{"formula": "isolated C⁰–Kr⁰ atom pair", "case": "lowest electronic state found, relative to the separate atoms", "xc": "scalar-relativistic ωB97M-V", "remark": "not checked against measurements", "interaction energy at a separation of 1.5 Å [eV]": 4.551, "interaction energy at a separation of 1.6 Å [eV]": 2.978, "interaction energy at a separation of 1.8 Å [eV]": 1.289, "interaction energy at a separation of 2 Å [eV]": 0.531, "interaction energy at a separation of 2.2 Å [eV]": 0.184, "interaction energy at a separation of 2.4 Å [eV]": 0.030}
{"formula": "the reaction Co(EtCp)* → Co(cyclo[C(CHCH3)CHCHCHCH])* + H* on Co(0001)", "xc": "rev-vdW-DF2", "remark": "this method puts whole depositions too far uphill", "ΔEr (each adsorbed species calculated separately) [eV]": 0.13}
{"formula": "amorphous Si52N56H16 (a model of Si-rich SiN:H at 13 at.% H concentration)", "case": "reaction Si-N + NH3 → Si-NH2 + H-N of one molecule with one Si-N bond, at one 1.78 Å bond picked as typical, with the attacked Si bonded to 3 N and 1 Si, and the leaving N to 3 Si at angles of 116° and 122° to the bond", "xc": "r²SCAN+rVV10", "remark": "this method missed its lab check on reaction energies; the glass is a bond-switching model; the attacked bond doesn't fully break", "reaction energy ΔE referenced to the isolated molecule and the bare glass, negative if favorable [eV]": 1.51}
{"formula": "clean NiAl(110)", "case": "Cl atom (bonded to Al and 2 Ni of the surface) of reacted GeCl4 (split into Cl3Ge (on Al and Ni) and Cl (on Al and Ni)), coverage 1.08 per nm²", "xc": "r²SCAN ΔSCF on r²SCAN+rVV10 geometries", "remark": "its lab check passed, but had no case like this; other products may be lower", "Cl 2p3/2 core-level binding energy relative to EF (calibrated against one experimental peak) [eV]": 198.88}
{"formula": "Si(100)-(2×1), with one H on each dimer atom", "case": "etch step (*Si)2(*SiH)SiF + HF(g) + H2O(g) → (*Si)2SiF2 + *SiH2 + H2O(g) (HF breaking the Si-Si dimer bond, with H2O as the proton's relay; doped with As; As in place of a subsurface Si, two bonds from the site), 1.18 nm² cell", "xc": "r²SCAN+rVV10", "remark": "a state is metallic, and so sensitive to the k-mesh; the saddle covers only part of the step", "change in surface-normal dipole per cell at the TS vs. the pre-reaction surface (outward positive) [e Å]": 0.45, "Hirshfeld atomic charge q(F) of the reacting atom at the TS [e]": -0.16, "Hirshfeld atomic charge q(O) of the reacting atom at the TS [e]": -0.08}
{"formula": "monoclinic InGaZnO4", "sg": "P2/m", "case": "H(i)–V(Zn) center, Ga and Zn ordered in rows, charge 0, spin 1/2, about C1 symmetry", "xc": "r²SCAN on HSE06 geometries", "remark": "this charge is never the stable one", "total spin population on the Ga atoms [electrons]": -0.02, "total spin population on the H atoms [electrons]": 0.00, "total spin population on the In atoms [electrons]": 0.00, "total spin population on the O atoms [electrons]": 1.01, "total spin population on the Zn atoms [electrons]": 0.01}
{"formula": "layered hexagonal (held flat) GaN with B on 16.7% of the cation sites", "case": "clamped to the wurtzite phase's (0001) plane at -2% biaxial strain, one quasi-random Ga40B8N48 cell", "xc": "r²SCAN", "remark": "not checked against measurements", "a-axis lattice constant [angstrom]": 3.015, "c-axis lattice parameter [angstrom]": 5.877}
{"formula": "the reaction WCl6* + SiI3* → WCl5* + SiClI3* on Si-terminated tetragonal WSi2(112)", "xc": "r²SCAN+rVV10//rev-vdW-DF2", "remark": "this method puts whole depositions too far uphill; an adsorbate has partly split", "ΔEr (each adsorbed species calculated separately) [eV]": -0.13}
{"formula": "gaseous Si(tBu)F2⁺", "case": "singlet, cation of: (tert-butyl)difluorosilicon", "xc": "ωB97X-D3(BJ)", "ZPE [eV]": 3.498}
{"formula": "H_i near the a-Al2O3/a-InGa3Zn2O8 interface", "case": "0.9 Å into the amorphous InGa3Zn2O8 from interface 1, bonded to 1 O at charge +1, bonded to 1 Ga + 1 Zn at charge -1, Fermi level at the VBM of amorphous InGa3Zn2O8, against H2 molecules", "xc": "HSE", "remark": "one site in one model; its depth differs with its charge; not checked against measurements", "ΔHf (q = -1) [eV]": 3.94}
{"formula": "(0001) surface of β-Si3N4 terminated by NH2 (6.0 nm⁻²) and NH (6.0 nm⁻²)", "case": "etch step (*N)2SnF2 + H2O(g) → (*N)SnF2(OH) + *NH (H2O breaking the Sn-N back bond; once the site has reacted with 1 HF; Sn in place of the reacting Si atom; the site also has a dative bond to *NH2), 1.50 nm² cell", "xc": "HSE06-D3(BJ)//r²SCAN+rVV10", "calculated pre-reaction bandgap of the thin slab with surface states [eV]": 4.42, "slab HOMO energy vs. vacuum before the reaction step [eV]": -5.31, "lowest unoccupied orbital energy of the initial slab on the absolute vacuum scale [eV]": -0.89, "calculated band gap of the thin slab with adsorbed products, including surface states [eV]": 4.70}
{"formula": "B substitutional at the Se site of freestanding single-layer 2H-WSe2", "xc": "r²SCAN+rVV10", "remark": "not checked against measurements", "formation energy when neutral (from α-B and solid Se) [eV]": 3.43}
{"formula": "a 2-atom Rh cluster on bare GaN(10-10)", "case": "lowest form found, unreacted with the surface", "xc": "r²SCAN+rVV10", "remark": "this method missed its lab check", "Eb/n relative to isolated adatoms (positive = attractive) [eV]": 0.69, "dissociation energy for loss of one atom as an isolated adatom [eV]": 1.38, "energy per atom above the bulk-metal reference [eV]": 1.95, "binding energy per atom relative to free atoms (positive = bound) [eV]": 3.83}
{"formula": "antipolar orthorhombic (Pbca) HfO2 with Sr on 3.12% of the cation sites and compensating vacancies on 1.56% of the O sites", "case": "clamped to the polar phase's (001) plane at +3% biaxial strain, in its own lowest orientation, one quasi-random Hf31SrO63 cell", "xc": "r²SCAN+rVV10", "volume per cation site [Å³]": 34.14, "σ∥ (mean in-plane stress, tensile positive) [GPa]": 10.0}
{"formula": "non-crystalline In–Ga–Zn oxide with [In]:[Ga]:[Zn] = 2:3:1", "case": "In atom (with a share of the trapped electrons; neighbours O at 2.11, 2.16 and 2.21 Å; nearest metal Ga at 2.68 Å; 3.5 Å from the defect) at interstitial H (charge -1; as a hydroxyl; nearest metals Ga at 2.4 Å, In at 2.6 Å, Ga at 2.6 Å, In at 3.0 Å and Zn at 3.1 Å)", "xc": "r²SCAN", "remark": "a learned potential made the glass; metals trap two of the electrons, and in HSE06 such forms are almost never as stable as charge +1", "increase in s-electron count within the atomic sphere relative to the same atom without the defect": 0.20}
{"formula": "non-crystalline In–Ga–Zn oxide with [In]:[Ga]:[Zn] = 10:1:1", "case": "O atom (bonded to 4 In; 2.54 Å from the defect) at an O vacancy (charge +2; the missing O was bonded to 3 In and 1 Zn; nearest metals Zn at 2.1 Å, In at 2.2 Å, In at 2.3 Å, In at 2.3 Å and Ga at 3.4 Å)", "xc": "LAK on r²SCAN geometries", "remark": "such values missed their lab check; a learned potential made the glass", "¹⁷O quadrupolar coupling constant C_Q [MHz]": 3.16}